tetragonal UFr4S5 [I4] / r²SCAN+rVV10 / energy of formation: -1.4 eV per atom
CaPdTe [P-6m2] / r²SCAN / energy of formation: -1.2 eV per atom
tetragonal Al2Cu2PdNiHf2 [P-4m2] / r²SCAN / energy of formation: -0.6 eV per atom
rhombohedral Ga12Co6Sr [R-3m] / r²SCAN / energy of formation: -0.2 eV per atom
rhombohedral Rh4ZrMg3 [R-3m] / r²SCAN / energy of formation: -0.7 eV per atom
Y2RhSn2 [C2/m] / r²SCAN / energy of formation: -0.9 eV per atom
trigonal PdNbTi [P-3m1] / r²SCAN / energy of formation: -0.3 eV per atom
orthorhombic CoWSi [Pnma] / r²SCAN / energy of formation: -0.3 eV per atom
tetragonal Am2RaFr2O7 [I4/mmm] / r²SCAN / energy of formation: -2.5 eV per atom
tetragonal Sn3SrTe4 [P4/mmm] / r²SCAN+rVV10 / energy of formation: -0.7 eV per atom
monoclinic K2Rb2Sb2O5 [Cm] / r²SCAN / energy of formation: -1.7 eV per atom
orthorhombic Fe2ScCP [Cmcm] / r²SCAN / energy of formation: -0.6 eV per atom
orthorhombic La3Ge7 [Cmmm] / r²SCAN / energy of formation: -0.5 eV per atom
monoclinic Mo5PaO16 [P2] / r²SCAN+U / energy of formation: -2.3 eV per atom
trigonal Ti2HfSr3O9 [P-3m1] / r²SCAN / energy of formation: -3.5 eV per atom
orthorhombic Al9Rh2Y3 [Immm] / r²SCAN / energy of formation: -0.7 eV per atom